Simulation summary

tetragonal As6Ga7N [I-4m2], Al_Ga defect (site 2 of 4), 1 out of 14 by r²SCAN => ΔE_sub -0.32 eV
orthorhombic Ca3Ge2Sr [Pmc21], (0 1 0) slab, slab thickness = 9.0 Å by r²SCAN+D3(BJ)-ATM => IP 2.40 eV
GeSi8C [Cm], neutral C vacancy, 60-atom cell, from the pure elements by HSE (remark: doubtful: it includes the strain energy of another functional's geometry) => E_form 1.40 eV
orthorhombic As3In4P [Pmn21], (1 1 0) slab, slab thickness = 8.3 Å by r²SCAN+SOC => CBM depth below vacuum 4.10 eV